Computed values

Task: estimate the LC-ωPBE-D3(BJ)/SMD//B3LYP-D4 result for aqueous-phase scission of the silicon–germanium bond in Si(GeH3)(OH)2-GeH3 (a molecular model for SiGe) by the OH⁻ ion (1 further explicit water, etchant at 1 mol/L, associative path) (remark: this method missed its lab check; the change with temperature is unreliable; with so few waters the barrier may be far off; ωB97M-V's barriers for Ge and SiGe are far above those from measured etch rates).
Answer: log10 of the per-bond transition state theory rate in s⁻¹ at 80 °C in 1 M etchant 5.0